DFT results

Crystal & Symmetry & System & Method & Result \\
\hline
cubic Al1 Cu1 In4 O8 & F-43m & - & HSE & density of states within about 0.4 eV of the Fermi energy 0.332 states/eV per atom; maximum site-projected spin moment 0.047 μ_B \\
(001)-oriented cubic Ni1 Sb1 Te1 surface & P2_13 & 12.5-Å-thick slab & r²SCAN & density of states within about 0.2 eV of the Fermi energy 0.471 states/eV per atom \\
(010)-oriented orthorhombic Mo2 Ru1 V3 surface & Cmmm & 12.8-Å-thick slab & r²SCAN & ⟨dNN⟩ 2.560 Å; distance between the top and bottom atomic planes of the slab 10.74 Å; closest atom–atom distance 2.506 Å \\
K5H4F & Immm & (100) surface, 3.9 Å film & HISS & valence band maximum below the vacuum level 4.5 eV \\